According to HSE06 on r2SCAN geometries, an O atom (bonded to 2 In and 2 Zn; 2.77 Å from the defect) at an O vacancy holding one H (charge -1; as H on metal; the missing O was bonded to 2 In, 1 Ga and 1 Zn; nearest metals Zn at 1.8 Å, In at 1.8 Å, Ga at 1.9 Å, In at 2.7 Å and Ga at 3.3 Å) in amorphous InGaZnO4 (cooled at 270 K/ps) (remark: such values missed their lab check; a learned potential made the glass; it may ionize in a larger cell; metals trap two of the electrons, and in HSE06 such forms are almost never as stable as charge +1; includes a lasting rearrangement of the glass) has a nuclear quadrupole coupling constant C_Q of ¹⁷O of -4.03 MHz.